{"formula": "VNb2CN2", "sg": "P-6m2, No. 187", "xc": "r2SCAN", "bulk modulus B0 [GPa]": 310}
{"formula": "ScAlGaN3", "sg": "P3m1, No. 156", "xc": "PBE", "directionally averaged hole effective mass (harmonic mean) [mₑ]": 0.695}